{"formula": "orthorhombic LaYGaGe", "sg": "Amm2", "xc": "PBEsol", "remark": "without LO-TO splitting", "top zone-centre optical mode [cm^-1]": 202}